First-principles data

WICl₃ (C2/m, no. 12) / HSE06 / calculated bandgap energy 1.17 eV
barium lead phosphide Ba₅PbP₂ (I4/mcm, no. 140) / r2SCAN+rVV10 / shortest Ba–P bond length 3.11 Å / shortest Ba–Pb bond length 3.83 Å
rubidium lithium zinc oxide RbLiZnO₂ (I4̄m2, no. 119) / r2SCAN shifted to the HSE06 gap / refractive index perpendicular to the c axis at 589 nm 1.80 / refractive index at 589 nm for light polarized along c 1.77
silver plutonium bromide Ag₂PuBr₆ (P2₁/c, no. 14) / r2SCAN+rVV10 / n(Ag 4d) per atom summed over filled states 9.9 / normalized first moment of the occupied Ag 4d projected density of states about the VBM -2.67 eV / n(Pu 6d) per atom summed over filled states 2.3 / n(Pu 5f) per atom summed over filled states 5.0 / normalized first moment of the occupied Pu 5f projected density of states about the VBM -1.82 eV / n(Br 4p) per atom summed over filled states 5.3